formula; symmetry; system; functional; remark; result
Y₆BiO₁₂; R-3, rhombohedral; -2.4% strain along [0001], no Poisson relaxation; r²SCAN+SOC; -; "density of states within about 0.4 eV of the Fermi energy 0.552 states/eV per atom; total energy per atom referenced to zero strain 6.777 meV per atom; stress along the uniaxial loading direction (positive for tension) -6.662 GPa"
ordered In₀.₂₅Ga₀.₇₅As₀.₅Sb₀.₅; Amm2, orthorhombic; P = 2 GPa; DFT-HSE06; -; cell volume per atom 26.4 Å3/atom
Al2PAs; P-4m2; -1% biaxial strain in the (110) plane; r²SCAN0; -; computed direct gap E_g,dir 2.957 eV
ordered In₀.₇₅Al₀.₂₅Sb; Pmm2, orthorhombic; -; DFT-HSE06; -; "ρ_calc 5.319 g/cm³; mean nearest-neighbour distance 2.753 angstrom; unit-cell parameter a 4.559 angstrom; b-axis length 9.125 angstrom; c-axis lattice parameter 6.442 angstrom; average distance between Sb and its 4 nearest neighbours 2.793 angstrom"
Na3SrCa2AsSb2; Amm2; -; PBEsol+D3(BJ); -; electron band mass 0.25 m0
Cd₃FeCu₂O₆; C2/m, monoclinic; -; AM05; -; magnetic moment per atom 0.29 Bohr magnetons per atom
Na₂CdSnSe₄; I-4, tetragonal; -; DFT-PBEsol; -; electron band mass 0.21 m0
Mg2Y3Sc; P4/mmm; -; DFT-HSE06; -; cell volume per atom 28.5 Å3/atom
Mg₃Zr; P-6m2, hexagonal; -; DFT (LDA); -; formation energy 0.01 eV per atom
AlB4N5; I-4m2; -; DFT (LDA); doubtful: it includes the strain energy of another functional's geometry; formation energy -1.68 eV per atom
Mo₄Si₂CN; P-3m1, trigonal; at the lattice parameters of Ti₄Si₂CN; r²SCAN+SOC; -; density of states within about 0.2 eV of the Fermi energy 0.843 states/eV per atom
ZrSn₂CuN; P4/mmm, tetragonal; -; DFT-HSE06; -; formation energy 0.12 eV per atom
Ba₂Al₇Si; P-4m2, tetragonal; -; DFT-PBEsol; -; formation energy -0.24 eV per atom
MgInGa4O8; F-43m; -; DFT-r2SCAN; without LO-TO splitting; maximum zone-center phonon frequency (no LO-TO splitting) 655 1/cm
NbW; Fd-3m, cubic; [001] axis strained uniaxially by -1%; DFT-HSE06; -; cell volume per atom 16.5 Å3/atom
KInS₂; P3m1, trigonal; -; r²SCAN0; -; computed direct gap E_g,dir 3.663 eV